First-principles data

gaseous Rh(NH2), name: amidorhodium by ωB97X-D3(BJ) → d(Rh–N) 1.896 Å
Rh (Fm3̄m, no. 225), Rh-vacancy-assisted migration of Rh-site Zn, path: the lowest for long-range travel by r2SCAN meta-GGA (remark: a rival form or path lies close; the same calculation in PBEsol missed its lab check) → lowest principal value of the migration dipole tensor, P_saddle − ⟨P_ground⟩ with the ground state averaged over its orientations (positive when it dilates the lattice) -0.5 eV, ΔP2 (ΔP1 ≤ ΔP2 ≤ ΔP3), principal values of the saddle-point elastic dipole minus the orientation-averaged ground-state dipole, positive = expansive 0.6 eV, largest principal value of the saddle-point elastic dipole tensor relative to the orientationally averaged ground-state dipole tensor (positive for lattice expansion) 10.9 eV
amorphous mixed oxide of indium, gallium and zinc in the atomic proportions 2:1:2, Zn atom (neighbours O at 1.92, 1.94, 1.99 and 2.10 Å; nearest metal In at 3.04 Å; 2.48 Å from the defect) at interstitial H (charge +1; as a hydroxyl; nearest metals Zn at 2.5 Å, Zn at 2.6 Å, In at 2.8 Å, Zn at 2.9 Å and Zn at 3.0 Å) by r2SCAN meta-GGA (remark: not checked against measurements; a learned potential made the glass; without the cell's charged background, about 0.2 eV higher per unit of positive charge; with the core hole its sign may differ) → initial-state Zn 1s core-level binding energy shift relative to the Zn average in the defect-free film 0.26 eV, initial-state Zn 1s core-level binding energy shift relative to the same atom in the defect-free structure 0.51 eV
exchange reaction Ir(CH₂CHCH₂)(CO)₃(g) + AlCl₃(g) → IrCl(CO)₃(g) + Al(CH₂CHCH₂)Cl₂(g) by PBE0-D3(BJ)//ωB97X-D3(BJ) (remark: not checked against measurements) → 298 K reaction enthalpy 79.3 kJ mol⁻¹